Simulation summary

Formula & System & Theory & Calculated band gap [eV] \\
\hline
ZrTe2 (zirconium(IV) telluride) & two-dimensional crystal, +0.75% equibiaxial in-plane strain & rSCAN & 0.00 \\